Q: What does GGA-PBEsol give for tetragonal IrNiW2 (space group P4/mmm)?
A: The ρ(300 K) is 12 μΩ-cm.

Q: What does GGA-PBEsol give for orthorhombic ordered Hf0.75Ti0.25N (space group Pmmm)?
A: The ρ(300 K) is 17 μΩ-cm.

Task: estimate the GGA-PBEsol result for hexagonal IrMg4PtSi2 (space group P-6m2) (constrained to the Mg4IrPtAl2 lattice).
Answer: ρ(300 K) 11 μΩ-cm

Q: What does GGA-PBEsol give for WC-type MoP?
A: The ρ(300 K) is 10 μΩ-cm.

Q: What does GGA-PBEsol give for tetragonal CaGe2Rh2 (space group I4/mmm)?
A: The ρ(300 K) is 13 μΩ-cm.

Q: What does r²SCAN give for orthorhombic Ba2Ir2Zn (space group Immm) (remark: doubtful)?
A: The ρ(300 K) is 114 μΩ-cm.

Q: What does r²SCAN give for cubic RuTiV2 (space group F-43m)?
A: The ρ(300 K) is 15 μΩ-cm.

Task: estimate the r²SCAN result for tetragonal AuNb2Pt (space group I4/mmm).
Answer: ρ(300 K) 14 μΩ-cm

Q: What does r²SCAN give for Sc2SeS (space group R-3m)?
A: The ρ(300 K) is 48 μΩ-cm.

Q: What does r²SCAN give for orthorhombic CuRhRuTa (space group Pmmm)?
A: The ρ(300 K) is 28 μΩ-cm.

Task: estimate the r²SCAN result for Ti6ZnSn (space group Pm-3) (on the lattice of Ti6ZnGa).
Answer: ρ(300 K) 73 μΩ-cm

Q: What does r²SCAN give for tetragonal As2BaSc2 (space group I4/mmm)?
A: The ρ(300 K) is 96 μΩ-cm.

Task: estimate the r²SCAN result for cubic IrMoNb2 (space group Fm-3m).
Answer: ρ(300 K) 56 μΩ-cm

Q: What does r²SCAN give for tetragonal ordered Hf0.5Ti0.5Cu2In (space group P4/mmm)?
A: The ρ(300 K) is 17 μΩ-cm.

Q: What does r²SCAN give for hexagonal Mg5Zn (space group P-62m)?
A: The ρ(300 K) is 8 μΩ-cm.

Q: What does r²SCAN give for tetragonal Ga2MgNb (space group P4/mmm)?
A: The ρ(300 K) is 24 μΩ-cm.

Q: What does GGA-PBEsol give for tetragonal GeNbTi (space group P4/nmm)?
A: The ρ(300 K) is 20 μΩ-cm.

Q: What does r²SCAN give for tetragonal ordered Mg0.5Cd0.5 (space group P4/mmm) (constrained to the PdCd lattice)?
A: The ρ(300 K) is 3 μΩ-cm.

Q: What does GGA-PBEsol give for hexagonal GeNbPd (space group P-6m2)?
A: The ρ(300 K) is 39 μΩ-cm.

Q: What does GGA-PBEsol give for cubic Cu3Ge (space group Pm-3m)?
A: The ρ(300 K) is 6 μΩ-cm.

Task: estimate the r²SCAN result for CuRh2 (space group I4/mmm).
Answer: ρ(300 K) 14 μΩ-cm

Q: What does GGA-PBEsol give for tetragonal AgGeIn2Sr (space group I4mm)?
A: The ρ(300 K) is 16 μΩ-cm.

Q: What does GGA-PBEsol give for TiTa2AlC2 (space group P63/mmc)?
A: The ρ(300 K) is 19 μΩ-cm.

Task: estimate the r²SCAN result for Ti2TaNb3 (space group P3m1) (on the lattice of Ti2TaW3).
Answer: ρ(300 K) 49 μΩ-cm